pair of neutral Mo and Xe atoms in vacuum, lowest state found, referenced to the free atoms | scalar-relativistic MP2 (remark: not checked against measurements; less sure, as one determinant describes the pair poorly) | pair interaction energy at an interatomic distance of 2.2 Å 3.218 eV
an isolated pair of neutral He and Cu atoms, lowest electronic state found, relative to the separate atoms | scalar-relativistic PBE0 (remark: not checked against measurements) | pair interaction energy at an interatomic distance of 0.6 Å 70.27 eV | pair interaction energy at an interatomic distance of 0.7 Å 41.54 eV | pair interaction energy at an interatomic distance of 0.8 Å 24.66 eV | pair interaction energy at an interatomic distance of 0.9 Å 14.62 eV | pair interaction energy at an interatomic distance of 1 Å 8.704 eV | pair interaction energy at an interatomic distance of 1.1 Å 5.245 eV
pair of neutral S and Hg atoms in vacuum, lowest state found, referenced to the free atoms | scalar-relativistic r2SCAN (remark: not checked against measurements) | pair interaction energy at an interatomic distance of 0.3 Å 7521.4 eV | pair interaction energy at an interatomic distance of 0.35 Å 5068.4 eV | pair interaction energy at an interatomic distance of 0.4 Å 3526.3 eV | pair interaction energy at an interatomic distance of 0.45 Å 2504.6 eV | pair interaction energy at an interatomic distance of 0.5 Å 1818.5 eV | pair interaction energy at an interatomic distance of 0.6 Å 1024.3 eV
an isolated pair of neutral B and Si atoms, lowest electronic state found, relative to the separate atoms | scalar-relativistic r2SCAN (remark: not checked against measurements) | pair interaction energy at an interatomic distance of 0.7 Å 78.13 eV | pair interaction energy at an interatomic distance of 0.8 Å 51.04 eV | pair interaction energy at an interatomic distance of 0.9 Å 34.20 eV | pair interaction energy at an interatomic distance of 1 Å 22.72 eV | pair interaction energy at an interatomic distance of 1.1 Å 14.50 eV | pair interaction energy at an interatomic distance of 1.2 Å 8.639 eV
pair of neutral Mg and Al atoms in vacuum, lowest state found, referenced to the free atoms | scalar-relativistic MP2 (remark: not checked against measurements) | pair interaction energy at an interatomic distance of 0.8 Å 100.3 eV | pair interaction energy at an interatomic distance of 0.9 Å 63.86 eV | pair interaction energy at an interatomic distance of 1 Å 42.82 eV | pair interaction energy at an interatomic distance of 1.1 Å 30.12 eV | pair interaction energy at an interatomic distance of 1.2 Å 22.01 eV | pair interaction energy at an interatomic distance of 1.3 Å 16.49 eV
pair of neutral O and Ag atoms in vacuum, lowest state found, referenced to the free atoms | scalar-relativistic Hartree-Fock (remark: not checked against measurements) | pair interaction energy at an interatomic distance of 1.8 Å 0.506 eV
pair of neutral Ba and Bi atoms in vacuum, lowest state found, referenced to the free atoms | scalar-relativistic LDA (remark: not checked against measurements) | pair interaction energy at an interatomic distance of 0.4 Å 9610.3 eV | pair interaction energy at an interatomic distance of 0.45 Å 6776.2 eV | pair interaction energy at an interatomic distance of 0.5 Å 4931.5 eV | pair interaction energy at an interatomic distance of 0.6 Å 2727.3 eV | pair interaction energy at an interatomic distance of 0.7 Å 1588.4 eV | pair interaction energy at an interatomic distance of 0.8 Å 977.5 eV
pair of neutral As and Kr atoms in vacuum, lowest state found, referenced to the free atoms | scalar-relativistic Hartree-Fock (remark: not checked against measurements) | pair interaction energy at an interatomic distance of 1.3 Å 49.34 eV | pair interaction energy at an interatomic distance of 1.4 Å 34.24 eV | pair interaction energy at an interatomic distance of 1.5 Å 23.94 eV | pair interaction energy at an interatomic distance of 1.6 Å 16.96 eV | pair interaction energy at an interatomic distance of 1.8 Å 9.018 eV | pair interaction energy at an interatomic distance of 2 Å 5.367 eV
pair of neutral Lu and Bi atoms in vacuum, lowest state found, referenced to the free atoms | scalar-relativistic Hartree-Fock (remark: not checked against measurements; lacks spin-orbit coupling, which matters here) | pair interaction energy at an interatomic distance of 2 Å 7.264 eV | pair interaction energy at an interatomic distance of 2.2 Å 2.909 eV | pair interaction energy at an interatomic distance of 2.4 Å 0.903 eV | pair interaction energy at an interatomic distance of 2.6 Å -0.105 eV
pair of neutral Na and S atoms in vacuum, lowest state found, referenced to the free atoms | scalar-relativistic CCSD(T) (remark: not checked against measurements) | pair interaction energy at an interatomic distance of 0.4 Å 850.6 eV | pair interaction energy at an interatomic distance of 0.45 Å 652.3 eV | pair interaction energy at an interatomic distance of 0.5 Å 503.4 eV | pair interaction energy at an interatomic distance of 0.6 Å 283.5 eV | pair interaction energy at an interatomic distance of 0.7 Å 163.8 eV | pair interaction energy at an interatomic distance of 0.8 Å 99.19 eV
pair of neutral He and W atoms in vacuum, lowest state found, referenced to the free atoms | scalar-relativistic Hartree-Fock (remark: not checked against measurements) | pair interaction energy at an interatomic distance of 0.1 Å 9149.4 eV | pair interaction energy at an interatomic distance of 0.125 Å 6257.9 eV | pair interaction energy at an interatomic distance of 0.15 Å 4475.9 eV | pair interaction energy at an interatomic distance of 0.2 Å 2481.7 eV | pair interaction energy at an interatomic distance of 0.25 Å 1503.7 eV | pair interaction energy at an interatomic distance of 0.3 Å 981.0 eV
pair of neutral N and Os atoms in vacuum, lowest state found, referenced to the free atoms | scalar-relativistic CCSD(T) (remark: not checked against measurements) | pair interaction energy at an interatomic distance of 0.2 Å 8344.8 eV | pair interaction energy at an interatomic distance of 0.3 Å 3333.6 eV | pair interaction energy at an interatomic distance of 0.35 Å 2232.5 eV | pair interaction energy at an interatomic distance of 0.4 Å 1538.2 eV | pair interaction energy at an interatomic distance of 0.45 Å 1092.1 eV | pair interaction energy at an interatomic distance of 0.5 Å 794.2 eV